Zr2N2S (P-3m1, #164); PBE; formation energy per atom: -1.69 eV atom⁻¹
AlPO4 (Cmcm); PBE0; computed band gap: 8.06 eV; vs lab value: AlPO4 (phase not stated): optical gap = 8.1 eV
RbLi3TiO4 (P-1, #2); r2SCAN; volume per atom: 12.8 Å³ per atom
KPtAs (P6_3/m, #176); r2SCAN; volume per atom: 25.4 Å³ per atom
PbOs2O6 (P-1, #2); r2SCAN; volume per atom: 12.2 Å³ per atom
BiNbO4 (I4_1/a, #88); r²SCAN+rVV10; theoretical density: 7.66 g/cm^3; energy above the convex hull of competing phases: 19 meV per atom; cohesive energy per atom: 5.79 eV atom⁻¹; vs lab value: BiNbO4 (phase not stated): density = 7.297 g/cm³ (from XRD lattice parameters)
Sr2MnSbO6 (I4/mmm, #139); r2SCAN; maximum local magnetic moment: 3.29 μB; magnetization: 0.00 T; modulus of the electron spin polarization P(EF): 0.0 %; energy by which FM order is favored over the best competing order: -5 meV per magnetic atom
Mn2ZnAs2 (P4_2/nmc, #137); r²SCAN+rVV10; maximum local magnetic moment: 3.91 μB; magnetization: 0.00 T; energy by which FM order is favored over the best competing order: -435 meV per magnetic atom
BaTaVN4 (I-4, #82), non-spin-polarized; r2SCAN; formation energy per atom: -1.23 eV atom⁻¹
Cs2Sn2Se2S3 (C2/c, #15); HSE06; computed band gap: 2.12 eV
TiRhSn (F-43m, #216); PBE; volume per atom: 19.7 Å³ per atom
BaSb2O4 (P-1, #2); r²SCAN+rVV10; volume per atom: 17.6 Å³ per atom
LiCuFe2S4 (I-4, #82); r2SCAN; magnetic moment per atom: 0.00 μ_B/atom
Bi2MgPtO6 (P2_1/c, #14); r2SCAN; volume per atom: 12.6 Å³ per atom
Sc2CuAuSi2 (P3m1, #156); r2SCAN; magnetic moment per atom: 0.00 μ_B/atom
Ba2Ni2O5 (Fdd2, #43); PBEsol; formation energy per atom: -1.74 eV atom⁻¹